transition-state theory on HSE06-D3(BJ)//r2SCAN+rVV10 run on amorphous SiO2 with adsorbed O-Co(C5H5)* (OH density 4.1 per nm²) from the reaction of cobaltocene (CoCp2) with O-H* that releases cyclopentadiene, reaction Co(C5H5)* + H2 → CoH* + CpH, at a gas pressure of 10 Pa, in a 1.45 nm² simulation cell (remark: not checked against measurements; one patch of a glass that a learned potential made; the precursor's own reaction is doubtful; the slab has a lower form) finished: E_A (Arrhenius) for volatile product desorption at 250 °C = 1.14 eV, log10 of the first-order rate constant for desorption of the gaseous product in s⁻¹ at 250 °C = 7.6
transition-state theory on rev-vdW-DF2//r2SCAN+rVV10 run on non-crystalline HfO2 with 6.7 surface OH groups per square nanometer, reaction O-H* + Y(MeCp)3 → O-Y(MeCp)2* + MeCpH (Y(MeCp)3 = tris(methylcyclopentadienyl)yttrium) at a full inhibitor layer of butanethiol (bound by BuSH + OH* → C4H9S* + H2O; 3.3 per nm²), less one molecule per cell,, at a gas pressure of 10 Pa, in a 1.19 nm² simulation cell (remark: not checked against measurements; one patch of a glass that a learned potential made; the separated products may be too high; with estimated vibrations) finished: E_A (Arrhenius) for volatile product desorption at 250 °C = 0.81 eV, log10 of the first-order rate constant for desorption of the gaseous product in s⁻¹ at 250 °C = 9.3